r²SCAN+rVV10 gives a surface Si atom (bonded to 4 Ni and Si, and to F of the adsorbate; 0.1 Å above the adsorbate-free surface's top heavy atom) beside reacted SiMe3F (split into C3H9Si (on Si) and F (on Si)) on pristine NiSi(010) in the Pnma setting with b as the smallest lattice parameter (0.89 nm⁻² coverage) (remark: the thin slab distorts; the surface is metastable, as it has a lower form; other products may be lower) a min. Si-Ni bond distance of 2.26 Å, a longest Si–Ni bond length of 2.44 Å, a Si–Si bond length of 2.47 Å and a Si(surface)-F(adsorbate) bond distance of 1.62 Å.